PBE predicts that Cd2SnS2Se (P3m1) has a density of states within about 0.2 eV of the Fermi level of 0.118 states/eV per atom, a shear modulus (Hill average) of 10.36 GPa, a Young's modulus (Hill average) of 27.80 GPa, an elastic constant C11 of 67.28 GPa, an elastic constant C12 of 49.29 GPa and an elastic constant C13 of 12.14 GPa.
r2SCAN gives CaNiSi2O6 (C2/c) (+2% uniaxial strain along [001]) a largest spin moment on one atom of 1.715 μB.
PET-OMat-S (machine-learned potential) gives Ba3RhMn2O9 (R3m) an elastic constant C44 of 28.44 GPa, a Poisson's ratio (Hill average) of 0.280, a longitudinal speed of sound in a polycrystal of 4.994 km/s, a transverse speed of sound in a polycrystal of 2.761 km/s and an elastic Debye temperature of 380.6 K.
GFN1-xTB (tight binding) predicts that CoSi (cobalt monosilicide) (P63/mmc, hexagonal) has a volume of 12.9 Å³ per atom.